Simulation summary

RhPd6Au (P4/mmm)
functional: r²SCAN
atomic volume: 15 Å³ per atom

SrAl2P2 (P63/mmc)
functional: r²SCAN
bulk elastic modulus: 69 GPa